DFT results

(110)-oriented CoFe5Pt4 surface (space group Pmmm), thickness t = 6.5 Å / optB88-vdW / work function: 4.99 eV